[PBEsol] cubic F3 Tl1 V1 (Pm-3m, cubic): mean atomic volume = 14.2 Å^3/atom
[PBEsol] orthorhombic Au2 S3 Si1 (Cmc21, orthorhombic): mean atomic volume = 23.1 Å^3/atom
[WC] Mg3ZnO4 (P-6m2), at 6 GPa: mean atomic volume = 10.8 Å^3/atom
[PBEsol] orthorhombic As4 B2 Ga1 In1 (Amm2, orthorhombic): mean atomic volume = 18.9 Å^3/atom
[SOGGA] tetragonal Au1 Co1 Sn4 (P4/mmm, tetragonal): mean atomic volume = 21.5 Å^3/atom
[r2SCAN] monoclinic Ga2 Ge3 La4 Si3 (C2, monoclinic): mean atomic volume = 23.0 Å^3/atom
[MACE-MPA-0 (machine-learned potential)] TaCuAl (Imma): mean atomic volume = 14.4 Å^3/atom
[SG4] trigonal Al1 As1 In2 P2 (P-3m1, trigonal): mean atomic volume = 19.4 Å^3/atom